Computed values

Zr3Co2Cu [Cmmm] by optB88-vdW => DOS within ~0.2 eV of EF 0.986 states/eV per atom
UNiGa5 [P4/mmm] by SevenNet-l3i5 (machine-learned potential) (remark: not the ground state) => heat of formation -0.3 eV atom⁻¹
RbK5P2 [P3m1] by r2SCAN => isotropic shear modulus μ (Hill approximation) 7.31 GPa, isotropic Young's modulus in the Voigt–Reuss–Hill (VRH) scheme 18.97 GPa, second-order elastic constant C11 27.75 GPa, second-order elastic constant C12 13.96 GPa, second-order elastic constant C13 5.90 GPa
InAlCu10 [P-62m, no. 189], -2% (0001) biaxial strain by optB88-vdW => DOS within ~0.4 eV of EF 0.272 states/eV per atom
Ta3Ti3WIr5 [Cmm2], at 10 GPa by HSE06 => volume 15 Å³/atom
Zn3Hf5 [P4/mmm, no. 123], -1% (001) biaxial strain by r2SCAN => a-axis length 3.196 angstrom, lattice constant c 14.76 angstrom, density 11.99 g/cc, mean nearest-neighbor separation 2.871 angstrom, shortest Zn nearest-neighbour distance 2.847 angstrom, longest Zn bond length in the first coordination shell 3.196 angstrom
NiSiP2 [P-4m2, no. 115], +1% (001) biaxial strain by MACE-MPA-0 (machine-learned potential) => volume 17 Å³/atom
Zn5CdS6 [R3, no. 146], +4.5% [11-20] uniaxial strain by WC => CBM effective mass 0.16 m_e